DFT results

Formula & Space group & Method & Mean plasma frequency [eV] \\
\hline
CaHg5TlF & P4/nmm & r2SCAN+rVV10, from the Fermi surface & 4.63 \\
Y3Pb2Ge3 & Cmcm & r2SCAN+rVV10, from the Fermi surface & 3.73 \\
Ru3Rh3Ge8 & I-4 & r2SCAN, from the Fermi surface & 1.85 \\
ScIrAl5 & P4/mmm & r2SCAN, from the Fermi surface & 4.74 \\
SnW3O9 & P6/mmm & r2SCAN, from the Fermi surface & 4.39 \\
Ba4CdSi6 & P-6m2 & PBE, from the Fermi surface & 1.90 \\
BiTaS2 & P63/mmc & r2SCAN, from the Fermi surface & 5.19 \\
Y3TcRuSi3 & Cmc21 & r2SCAN, from the Fermi surface & 2.36 \\
Y2MoRuB4 & Pmn21 & PBE, from the Fermi surface & 0.87 \\
Cu4SeS3 & R-3m & r2SCAN+rVV10, from the Fermi surface & 3.84 \\
Li2PtF & P63/mmc & r2SCAN+rVV10, from the Fermi surface & 5.69 \\
CoPtCu2Au7O2 & P3m1 & r2SCAN+rVV10, from the Fermi surface & 5.88 \\